Computed values

According to r²SCAN with independent particles and HSE06's gap, at 589 nm, CuCsO (space group Cmcm, no. 63) (gap: HSE06, wavelength: 589, thickness: 500) has an index of refraction at λ = 589 nm (if hν is below the direct bandgap) of 2.01 and a Δn at 589 nm (for hν < direct E$_g$) of 0.429. According to r²SCAN, NbGeSb (space group P4/nmm, no. 129) has a compression modulus of 132 GPa.